First-principles data

With r²SCAN+rVV10, we obtain for KBaYWO6 (P4_2/mmc, no. 131) a shear modulus G of 87 GPa and an E of 220 GPa.